First-principles data

Compound  System  Theory  Remark  Result
α-cristobalite SiO2(101) with 4.9 Q³ silanols/nm²  C atom (in C12H16HfN; bonded to 3 H and C; one of 2 alike) of the adsorbed product of the step O-Hf(MeCp)2(OMe)* + NH3 → O-Hf(MeCp)2(NH2)* + MeOH (earlier: Hf(MeCp)2Me(OMe) binds at O-H and loses Me as CH4), coverage 0.61 per nm²  r2SCAN ΔSCF on r2SCAN+rVV10 geometries  not checked against measurements; the product may have lower forms  core-level C 1s binding-energy shift (relative to C bonded to 3 H and C in gaseous Hf(MeCp)2Me(OMe)) 0.30 eV
hydroxylated monoclinic HfO2(-111) surface (2.3 terminal OH/nm², 2.3 bridging OH/nm²)  C atom (in C5H7O2; bonded to O and 2 C; one of 2 alike) of reacted acetylacetone (enol) (split into C5H7O2 (on Hf) and H (on O)), coverage 0.76 per nm²  PBEsol ΔSCF on r2SCAN+rVV10 geometries  not checked against measurements; other products may be lower; less sure, as electrons probably drifted into a level that the hole pulls down  core-level C 1s binding-energy shift (relative to C bonded to O and 2 C in gaseous Hacac, C-O 1.25 Å, C-C 1.43 to 1.50 Å) -0.68 eV